Q: What does r2SCAN give for W3Fe on amorphous ZrO2 (remark: a learned potential made the glass; this method failed a lab check: effective work function on HfO₂)?
A: The effective work function (EWF) is 4.009 eV.

Q: What does r2SCAN give for crystalline TaWN$_2$ on an amorphous Al$_2$O$_3$ substrate, with 7 interfacial O atoms per nm² (remark: a learned potential made the glass; this method failed its lab check)?
A: The effective work function (EWF) is 5.123 eV.

Q: What does r2SCAN give for Mg$_3$W on an amorphous HfO$_2$ substrate (remark: a learned potential made the glass; this method failed a lab check: effective work function on HfO₂)?
A: The effective work function (EWF) is 3.292 eV.

Q: What does r2SCAN give for crystalline IrRu on an amorphous Al$_2$O$_3$ substrate, with 7 interfacial O atoms per nm² (remark: a learned potential made the glass; this method failed its lab check)?
A: The effective work function (EWF) is 6.327 eV.

Q: What does r2SCAN give for Cu$_3$Bi on an amorphous ZrO$_2$ substrate (remark: a learned potential made the glass; this method failed a lab check: effective work function on HfO₂)?
A: The effective work function (EWF) is 4.230 eV.

Task: estimate the r2SCAN result for NiRu on amorphous HfO2 (remark: a learned potential made the glass; this method failed a lab check: effective work function on HfO₂).
Answer: effective work function (EWF) 4.376 eV

Q: What does r2SCAN give for Hf on an amorphous SiO$_2$ substrate (remark: a learned potential made the glass)?
A: The effective work function (EWF) is 3.705 eV, the Φ$_m$,vac (separated metal slab) is 3.478 eV and the rigid work of separation is 3.085 J/m².

Q: What does r2SCAN give for crystalline Sc$_3$Hf on an amorphous HfO$_2$ substrate, with 2 interfacial O atoms per nm² (remark: a learned potential made the glass; this method failed its lab check)?
A: The effective work function (EWF) is 3.458 eV.

Q: What does r2SCAN give for SrV on an amorphous HfO$_2$ substrate (remark: a learned potential made the glass; this method failed a lab check: effective work function on HfO₂)?
A: The effective work function (EWF) is 3.310 eV.

Task: estimate the r2SCAN result for NbOs on an amorphous SiO$_2$ substrate (remark: a learned potential made the glass).
Answer: effective work function (EWF) 3.768 eV and Φ$_m$,vac (separated metal slab) 3.874 eV

Task: estimate the r2SCAN result for crystalline Pd$_3$Al on an amorphous ZrO$_2$ substrate, with 7 interfacial O atoms per nm² (remark: a learned potential made the glass; this method failed its lab check).
Answer: effective work function (EWF) 5.442 eV

Task: estimate the r2SCAN result for crystalline NbTiC$_2$ on an amorphous HfO$_2$ substrate, with 2 interfacial O atoms per nm² (remark: a learned potential made the glass; this method failed its lab check).
Answer: effective work function (EWF) 5.394 eV